{"compound": "BaSnSi2O6", "space_group": "Cmcm", "system": "at 300 K", "method": "r2SCAN meta-GGA", "cubic anharmonicity of the forces at classical thermal amplitudes as a percentage of the harmonic term": 13, "% of heat-carrying phonon scattering from 4ph processes": 11, "100 × κC/(κP + κC)": 11}
{"compound": "CdGaPS", "space_group": "R3m", "system": "free carriers (electrons)", "method": "r2SCAN + SOC", "thermoelectric power (TEP) at 900 K with doping of 1e+18 per cubic centimetre [uV/K]": -390, "thermoelectric power (TEP) at 900 K with doping of 1e+19 per cubic centimetre [uV/K]": -206, "thermoelectric power (TEP) at 900 K with doping of 1e+20 per cubic centimetre [uV/K]": -113}
{"compound": "Ag7In", "space_group": "Fm-3m", "method": "r2SCAN meta-GGA", "ΔEf [eV atom⁻¹]": -0.03}
{"compound": "praseodymium oxytelluride (Pr2O2Te)", "space_group": "I4/mmm", "system": "free carriers (electrons)", "method": "r2SCAN + SOC", "thermoelectric power (TEP) at 900 K with doping of 1e+18 per cubic centimetre [uV/K]": -796, "thermoelectric power (TEP) at 900 K with doping of 1e+19 per cubic centimetre [uV/K]": -598, "thermoelectric power (TEP) at 900 K with doping of 1e+20 per cubic centimetre [uV/K]": -399, "thermoelectric power (TEP) at 900 K with doping of 1e+21 per cubic centimetre [uV/K]": -194}